DFT results

[r2SCAN] tetragonal Al2LaY in No. 123, Pb substitutional on Al (PbAl), 1 out of 16: N(E) within ~0.4 eV of EF = 0.472 states/eV per atom
[PBEsol] hexagonal CaPt4Sn2Y (11-20) in No. 187, 4.5-Å-thick slab: WF = 3.85 eV